Computed values

- hydroxylated alpha-Al2O3 (0001) surface with 15.3 bridging OH groups per square nanometre, reaction O-H* + O-Si(OEt)3* → (O)2Si(OEt)2* + EtOH (later ligand exchange; following O-H* + Si(OEt)4 → O-Si(OEt)3* + EtOH; the grafted Si is bonded to one O of the surface), 1.37 nm² cell: ωB97M-V//r2SCAN+rVV10 (remark: r2SCAN+rVV10 missed its lab check on barriers) E_act 1.31 eV, activation energy of the reverse reaction starting from the adsorbed products 0.93 eV
- the reaction chain-C6* → CCCCC* + C* on Al/Rh-terminated RhAl(110), chain-C6: a chain of bare carbon atoms: harmonic transition-state theory on rev-vdW-DF2 (remark: this method missed its lab check on barriers) log10 of the rate constant of the forward reaction in s⁻¹ at 200 °C -13.2, log10 of the rate constant of the forward reaction in s⁻¹ at 300 °C -8.7, log10 of the rate constant of the forward reaction in s⁻¹ at 400 °C -5.6, 300 °C reverse rate constant per site at unit coverages, log10(k/s⁻¹) 2.7